DFT results

We ran HSE06+SOC on electrons in CdBeTe2 in Cm and found that its 600 K Seebeck coefficient when doped to 1e+18 carriers per cubic centimeter is -595 uV/K, its 600 K Seebeck coefficient when doped to 1e+19 carriers per cubic centimeter is -403 uV/K, its 600 K Seebeck coefficient when doped to 1e+20 carriers per cubic centimeter is -234 uV/K and its 600 K Seebeck coefficient when doped to 1e+21 carriers per cubic centimeter is -97 uV/K.